Simulation summary

Q: What does HSE06 (partly with r2SCAN force constants) + T-matrix and Boltzmann transport give for a vacancy on O's site in monoclinic ZrO2 (space group P21/c) (fourfold O site, neutral, 1e20 defects/cm³, averaged over directions) (remark: the same calculation in r2SCAN missed its lab check; the host's anharmonic force constants fit less well than usual; a lower structure may have been missed; this charge state may not be the stable one)?
A: The 200 K lattice thermal conductivity is 16.1 W/m·K, the 400 K lattice thermal conductivity is 7.66 W/m·K and the 600 K lattice thermal conductivity is 5.30 W/m·K.

Q: What does PBEsol (partly with r2SCAN force constants) + T-matrix and Boltzmann transport give for Co at the C position in 3C-carborundum (charge +2, 1 unpaired electron, Co relaxed off the site, like an interstitial beside a vacancy, no free-carrier scattering, 1e20 defects/cm³) (remark: the same calculation in r2SCAN missed its lab check on dopants that give free carriers; the defect's scattering is probably a little low; leaves out scattering by the defect's spin or reorientation; may not be converged in the phonon mesh; from a small supercell, whose images affect the defect strongly; the force constants are rough; sensitive to a small gap between the defect's levels)?
A: The 200 K lattice thermal conductivity is 206 W/m·K, the 400 K lattice thermal conductivity is 122 W/m·K and the 600 K lattice thermal conductivity is 90.1 W/m·K.

Task: estimate the r2SCAN + T-matrix and Boltzmann transport result for Co at the Zn position in zinc monoxide (neutral, 3 unpaired electrons, 1e20 defects/cm³, averaged over directions) (remark: this method missed its lab check; leaves out scattering by the defect's spin or reorientation; the change in the bonds probably reaches beyond the atoms calculated).
Answer: 200 K lattice thermal conductivity 81.7 W/m·K, 400 K lattice thermal conductivity 32.9 W/m·K and 600 K lattice thermal conductivity 19.6 W/m·K

Task: estimate the PBEsol (partly with r2SCAN force constants) + T-matrix and Boltzmann transport result for Mn on Ga's site in β-Ga2O3 (space group C2/m) (octahedral Ga site, neutral, 4 unpaired electrons, 1e20 defects/cm³, averaged over directions) (remark: the same calculation in r2SCAN missed its lab check; leaves out scattering by the defect's spin or reorientation).
Answer: 200 K lattice thermal conductivity 26.4 W/m·K, 400 K lattice thermal conductivity 11.8 W/m·K and 600 K lattice thermal conductivity 7.66 W/m·K